Computed values

We ran harmonic transition-state theory on optB88-vdW//rev-vdW-DF2 on CHCHCCHCH* dissociation into CHCHCCH* and CH* on Cu(111) (remark: the same calculation in rev-vdW-DF2 missed its lab check on barriers) and found that its log10(k$_{1}$/s⁻¹), forward step, T = 200 °C is -8.4, its log10(k$_{1}$/s⁻¹), forward step, T = 300 °C is -4.6, its log10(k$_{1}$/s⁻¹), forward step, T = 400 °C is -1.9 and its log10 k$_{b}$ (s⁻¹ per site, unit coverages) at 300 °C is 7.8. When the reaction Ti(N(CH3)2)(NH2)(Cp)* + H* → Ti(NH2)(Cp)* + HN(CH3)2* on N/Ti-terminated TiN(100) is calculated with harmonic transition-state theory on RPBE//rev-vdW-DF2 (remark: the saddle is only one stage's, and another may be higher; DFT didn't follow the whole path), the log10 of the forward rate constant in s⁻¹ at 200 °C, per site at unit coverages is -1.6, the log10 of the forward rate constant in s⁻¹ at 300 °C, per site at unit coverages is 0.9, the log10 of the forward rate constant in s⁻¹ at 400 °C, per site at unit coverages is 2.7 and the log10 k$_{b}$ (s⁻¹ per site, unit coverages) at 300 °C is 1.5. When the reaction WO(C2H4)Cl3* → WOCl3* + C2H4* on W(110) is calculated with harmonic transition-state theory on rev-vdW-DF2 (remark: this method missed its lab check on barriers; a bond is so stretched that an adsorbate may be little more than its pieces; the barrier may be far too high, as the path may not begin at the reactant's lowest pose; only an estimate, as no saddle converged), the log10(k$_{1}$/s⁻¹), forward step, T = 200 °C is 1.3, the log10(k$_{1}$/s⁻¹), forward step, T = 300 °C is 3.8 and the log10(k$_{1}$/s⁻¹), forward step, T = 400 °C is 5.6. We ran harmonic transition-state theory on rev-vdW-DF2 on Cl atom transfer from adsorbed WOCl$_{2}$ to the Si-terminated (112) surface of tetragonal WSi$_{2}$, leaving WOCl* (remark: this method missed its lab check on barriers) and found that its log10(k$_{1}$/s⁻¹), forward step, T = 200 °C is 11.6, its log10(k$_{1}$/s⁻¹), forward step, T = 300 °C is 11.8, its log10(k$_{1}$/s⁻¹), forward step, T = 400 °C is 12.0 and its log10 k$_{b}$ (s⁻¹ per site, unit coverages) at 300 °C is 2.6.